rhombohedral CsPbAs(010) (R3m, no. 160), 10.9 Å film; r2SCAN; ionisation energy 3.11 eV
monoclinic K2H2FeOF5 (C2/c, no. 15); r2SCAN; highest spin moment of any atom 4.148 Bohr magnetons
InGa6As5Sb2 (Imm2), neutral As vacancy (site 5 of 5), 28-atom cell, from the pure elements; AM05 (remark: doubtful: it includes the strain energy of another functional's geometry); E_form 2.76 eV
tetragonal TaTiWMo5 (P4_2/mmc, no. 131); MACE-MPA-0 (machine-learned potential); bulk modulus B0 277 GPa
RuCoNi (C2/m), (100) surface, 10.5 Å film; r2SCAN; γ_surf 2.46 J m-2
monoclinic Fe4ZnGa(100) (C2/m, no. 12), 14.0 Å film; HISS; theoretical band-gap energy 0.00 eV
ScAgGa (Immm), (100) surface, 6.7 Å film; PBEsol; γ_surf 1.52 J m-2
monoclinic In3GaSe3S (Pm, no. 6); r2SCAN+D3(BJ); a-axis lattice constant 8.599 Å; lattice parameter b 3.911 Å; lattice constant c 13.56 Å; mass per unit volume 5.150 g/cc; average nearest-neighbor distance 2.534 Å; angle between the a and c axes of the conventional cell 105.0 deg
orthorhombic Sc3GaO (Cmcm, no. 63); MACE-MPA-0 (machine-learned potential); bulk modulus B0 95 GPa
tetragonal Mg5La2Sc(100) (I4/mmm, no. 139), 10.0 Å film; PBEsol (remark: doubtful: the cells may differ in a second way, such as a distortion that only some of them made, so their differences needn't come from the stated change); density of states within about 0.2 eV of the Fermi energy 0.875 states/eV per atom
Heusler TiCu2Al; GAM; density of states within about 0.4 eV of the Fermi energy 0.499 states/eV per atom
tetragonal Au2CuAlTe4 (I-42m, no. 121); r2SCAN; a-axis lattice constant 6.016 Å; lattice constant c 12.63 Å
orthorhombic PuNiC2(010) (Amm2, no. 38), 4.5 Å film; r2SCAN; theoretical band-gap energy 0.00 eV
orthorhombic SnCd3SSe3 (Fmm2, no. 42); PET-OMAD-S (machine-learned potential); average volume per atom 22.5 Å³ per atom
tetragonal ScAsS(100) (P4/nmm, no. 129), 7.3 Å film; SCAN+rVV10; ionisation energy 5.17 eV
Sr3Au2Pb4 (C2/m); r2SCAN; density of states within about 0.4 eV of the Fermi energy 0.372 states/eV per atom; Hill shear modulus 18.89 GPa; Hill Young's modulus EH 49.21 GPa; highest Γ-point phonon frequency of the simulation cell 125.2 cm⁻¹; polycrystalline Poisson's ratio ν (Hill average) 0.302; polycrystalline longitudinal sound velocity 2.731 km s⁻¹
monoclinic VTaC2 (C2/m, no. 12); PBEsol+DMFT; maximum dynamically screened moment of a d shell in the paramagnetic state 0.195 Bohr magnetons; highest instantaneous on-site magnetic moment of the d electrons 1.772 Bohr magnetons; mass enhancement m*/m 1.187
rhombohedral AlGa (R-3m, no. 166), neutral H interstitial (H(i)), under -1.5% of biaxial strain in the (0001) plane ({111} on the underlying cubic axes), 32-atom cell, Al-rich; MS-PBEl (remark: doubtful: it includes the strain energy of another functional's geometry); E_form 1.00 eV
Rb2Te5 (C2/m), (110) surface, 20.2 Å film; sX-LDA; theoretical band-gap energy 0.94 eV
NiFe, thin (110)-oriented layer, about 10 Å thick ({110} on the underlying cubic axes), with Mn for the outermost Fe; PBEsol; vacuum work function 4.10 eV
hexagonal ScZnIn(10-10) (P-62m, no. 189), 19.7 Å film; r2SCAN; average nearest-neighbor distance 2.807 Å; film thickness measured between the outermost atomic centers 18.00 Å; minimum interatomic distance 2.722 Å
cubic TiMo2Al(110) (F-43m, no. 216), 11.0 Å film; PBEsol; density of states within about 0.2 eV of the Fermi energy 0.737 states/eV per atom
pyrite-type GeN2, Au atom occupying a Ge lattice site (AuGe), 1 in 8; CAM-B3LYP (remark: doubtful: the run may have ended in a false, metastable or unconverged electronic or spin state); theoretical maximum bandgap in the neighbourhood of the Fermi energy 2.092 eV; theoretical gap between the highest occupied and lowest unoccupied levels 0.000 eV; total magnetic moment per cell 0.250 Bohr magnetons; highest spin moment of any atom 0.112 Bohr magnetons
WC-type ZrTe, Na atom occupying a Zr lattice site (NaZr), 2.78% Na; r2SCAN; density of states within about 0.4 eV of the Fermi energy 0.310 states/eV per atom
hexagonal Cs2Ni3S4 (P6_3/mmc, no. 194), Bi atom occupying a Ni lattice site (BiNi), 1 in 12; HSE06; theoretical gap between the highest occupied and lowest unoccupied levels 0.000 eV
AlB2-type YB2(10-11) (P6/mmm, no. 191), 15.9 Å film; SG4; density of states within about 0.2 eV of the Fermi energy 0.326 states/eV per atom
rhombohedral Al5PSb4 (R3m, no. 160); N12; harmonic average of the effective mass of holes over crystal directions 0.198 m_e
tetragonal Ti3CuZn2(110) (P4/mmm, no. 123), 7.8 Å film; N12; vacuum work function 3.62 eV
tetragonal Ca2LaZn3 (P4/mmm, no. 123); r2SCAN; average volume per atom 25.1 Å³ per atom
orthorhombic Sn3Ge5C2 (Imm2, no. 44); rev-vdW-DF2; bulk modulus B0 64 GPa
ScHf2NbO8 (I-4), neutral Hf vacancy (4-fold site), 24-atom cell; LDA; total magnetic moment per cell 4 Bohr magnetons; highest spin moment of any atom 0.724 Bohr magnetons
Li2MgSnSe3S (Pc); PBEsol; effective mass of electrons 0.31 m_e